* abstraction reaction ZrCl₄ + CH₃ → ZrCl₃ + CH₃Cl in the gas phase: ωB97M-V//ωB97X-D3(BJ) Eckart tunneling coefficient of the highest-lying transition state at 100 °C 1, Eckart tunneling coefficient of the highest-lying transition state at 200 °C 1, Eckart tunneling coefficient of the highest-lying transition state at 300 °C 1, Eckart tunneling coefficient of the highest-lying transition state at 400 °C 1
* CO on the Ru(0001) surface covered by one monolayer of H occupying fcc threefold hollows, non-dissociative adsorption, θ = 0.99 nm⁻²: RPBE shortest C-Ru bond length between adsorbate and surface 1.85 Å
* the aqueous equilibrium [Ga(C2H6O7P2)(H2O)4]⁺ ⇌ [Ga(C2H6O7P2)(OH)(H2O)3] + H⁺, ligand, in any protonation state: 1-hydroxyethane-1,1-diphosphonate: LC-ωPBE-D3(BJ)/SMD//B3LYP-D4 with no outer waters and a literature proton hydration energy (remark: the same calculation in ωB97M-V/SMD missed its lab check; the method's mean absolute error on like measurements is 4.1 log units) acidity constant pK_a at 25 °C 3.2
* α-cristobalite SiO2(101) with 4.9 single silanols per nm², band of the bend of CH bonded to two C and Ru (mixed with the C-C stretch of CH bonded to two C and Ru; umbrella of CH3 bonded to C; the highest in wavenumber of 5 such; 2 modes per cell) at the reacting site after the step O-H* + Ru(EtCp)(dmpd) → O-Ru(EtCp)* + Hdmpd (dmpd = 2,4-dimethylpentadienyl), 1.6 nm² cell: DFT (PBEsol) (remark: not checked against measurements; the product may have lower forms) IR intensity per cell from the dynamic dipole normal to the surface 0.7 km/mol
* reaction Mo(PhMe)2* → Mo(PhMe)* + PhMe* on Mo(110): rev-vdW-DF2 (remark: this method puts whole depositions too far uphill) energy of reaction with all species adsorbed separately -3.32 eV
* orthorhombic AlHf₃N (Cmcm), DFT-r2SCAN optimised structure, a0 < c0 < b0: DFT (PBEsol) Sharvin conductance per unit area through the (001) plane 0.443 ×10¹⁵ S/m², Sharvin conductance per unit area through the (100) plane 0.715 ×10¹⁵ S/m², Sharvin conductance per unit area through the (010) plane 0.236 ×10¹⁵ S/m², Sharvin conductance per unit area through the (110) plane 0.690 ×10¹⁵ S/m², Sharvin conductance per unit area through the (101) plane 0.688 ×10¹⁵ S/m², Sharvin conductance per unit area through the (011) plane 0.387 ×10¹⁵ S/m²
* the intermediate in the aqueous cleavage of the Si-O bond of Si(OH)-O at a corner of the cube Si8O12, whose other corners bear H (a cluster model of SiO2) by water, 3 further explicit waters, in pure water, associative path; at this point: adduct: ωB97M-V/SMD//B3LYP-D4 bond order (Wiberg) of the Si–O linkage to the departing fragment 0.66, intrinsic atomic orbital (IAO) charge on the Si center 1.90 e, leaving O atom charge (IAO) -1.01 e
* amorphous Ga-Zn-O with Ga:Zn = 5:1, interstitial H (charge 0; as H on metal; nearest metals Ga at 2.0 Å, Ga at 2.4 Å, Ga at 2.9 Å, Ga at 3.0 Å and Ga at 3.0 Å): HSE06 on r2SCAN geometries (remark: not checked against measurements; a learned potential made the glass; this form is never the stable one in HSE06) square root of the second central moment of the full EPR spectrum due to In, Ga and H hyperfine interactions 20.8 mT, overall ESR hyperfine broadening from In, Ga and H nuclei (standard deviation σ, single dominant nucleus excluded) 3.4 mT, unpaired-spin participation ratio relative to the cell size (about 170 atoms) 0.021